Task: estimate the r2SCAN meta-GGA result for V_{Ru}^{0} in RuO2 (ruthenium oxide) in P4_2/mnm, tetragonal (removed Ru referred to the pure element) (remark: not checked against measurements; run without spin, though r2SCAN would give the crystal moments).
Answer: defect formation energy 3.80 eV

Q: What does r2SCAN meta-GGA give for V_{Si}^{0} in RuSi (ruthenium silicide) in Pm-3m, cubic (removed Si referred to the pure element) (remark: not checked against measurements)?
A: The defect formation energy is 0.21 eV.

Task: estimate the RPBE on rescaled r2SCAN geometries result for V_{C}^{0} in Ti2AlC (titanium aluminum carbide) in P6_3/mmc, hexagonal (removed C referred to the pure element) (remark: not checked against measurements).
Answer: defect formation energy 3.00 eV

Q: What does r2SCAN+rVV10 on rescaled r2SCAN geometries give for V_{Ni}^{0} in Ni3Al intermetallic in Pm-3m, cubic (removed Ni referred to the pure element) (remark: not checked against measurements; run without spin, though r2SCAN would give the crystal moments)?
A: The defect formation energy is 1.77 eV.